First-principles data

- third transition state in the aqueous cleavage of the B-O bond of B(OH)2-OSi(OH)3 (a cluster model of borosilicate glass) by acid hydrolysis with H3O⁺, 3 further explicit waters, etchant at 1 mol/L, associative path; at this point: B-O breaks and H transfer: B3LYP-D4/C-PCM B(central)–O(leaving) bond length 1.924 Å, imaginary frequency (absolute value) 192 cm^-1
- transition state of the gas-phase ligand exchange Ir(acac)(CO)2 + BCl3 → IrCl(CO)2 + BCl2OC(CH3)(CHC(CH3)(O)), singlet path, step 2 of 2; acac: acetylacetonate: ωB97X-D3(BJ) B-O bond distance (bond that forms during the reaction) 1.38 Å, B-O Mayer bond order (bond formed by the reaction) 1.24
- gaseous BO2⁻, singlet, anion of: boron dioxide: ωB97X-D3(BJ) centre-to-ligand B–O distance 1.264 Å, O-B-O bond angle 180 °
- second intermediate in the aqueous cleavage of the B-O bond of BF2-OSi(OH)3 (a cluster model of borosilicate glass) by HF with H3O⁺, 3 further explicit waters, etchant at 1 mol/L, its parts already together, associative path; at this point: adduct: B3LYP-D4/C-PCM B(central)–O(leaving) bond length 1.531 Å